At the PBE level, LiCuO (space group I4/mmm) (strained +3.38% in shear between [110] and [001]) shows a harmonic mean of the directional hole effective masses of 3.164 m_0, an E$_{strain}$ of 0.985 meV/atom and a stress in shear of 0.794 GPa.